WMoO4 [Cmmm] was studied in r2SCAN (remark: doubtful: it includes the strain energy of another functional's geometry), where its ΔE_f equals -2.1 eV/atom. Within PBE, TlBPAs [R3m, no. 160] (-3% isotropic strain within the (11-20) plane) (remark: doubtful: it includes the strain energy of another functional's geometry) is found to have an elastic strain energy of 30.48 meV/atom. GaPN2O [Cm, no. 8] (+3% isotropic strain within the (001) plane) was studied in HSE06@PBE, where its computed direct band gap equals 4.587 eV. Within r2SCAN, Si3C [P-4m2, no. 115] (+3.6% biaxial strain parallel to (001), zero out-of-plane strain) (remark: without LO-TO splitting) is found to have a highest phonon wavenumber at q = 0 (without LO–TO splitting) of 584 cm^-1. NbSiC2 [P3m1] was studied in PET-OMat-S (machine-learned potential), where its lowest optical phonon frequency at Γ (imaginary shown as negative) equals 141.5 cm^-1. Within PBE, RhCo2Ni [P3m1] is found to have a near-Fermi-level density of states (DOS, window half-width ≈ 0.2 eV) of 1.113 states/eV per atom, a Fermi-surface average of v_F of 2.896 10⁵ m/s, a spin polarization around the Fermi energy of -47.47 %, a largest atomic spin magnetic moment of 1.778 μ_B, a direction-averaged Drude plasma frequency of 5.694 eV and a Drude ħω_p (ab-plane component) of 6.201 eV. Fe3P [I-4, no. 82] was studied in PET-OMat-S (machine-learned potential), where its volume equals 11 Å³ per atom. Within r2SCAN, SnAuLi2 [F-43m, no. 216] (at a pressure of 5 GPa) (remark: doubtful; without LO-TO splitting) is found to have a highest phonon wavenumber at q = 0 (without LO–TO splitting) of 370 cm^-1. IrMnO4 [Cmmm] was studied in PBEsol (remark: not the ground state), where its ΔE_f equals -1.3 eV/atom. Within PBEsol, Fe5Mn3 [Im-3m, no. 229] is found to have a ΔE_f of 0.1 eV/atom. A sheet of VSeTe was studied in PBE (remark: without LO-TO splitting), where its highest phonon wavenumber at q = 0 (without LO–TO splitting) equals 319 cm^-1. BiIn [P4/nmm, no. 129] (+1% isotropic strain within the (001) plane) was studied in LDA, where its near-Fermi-level density of states (DOS, window half-width ≈ 0.2 eV) equals 0.297 states/eV per atom.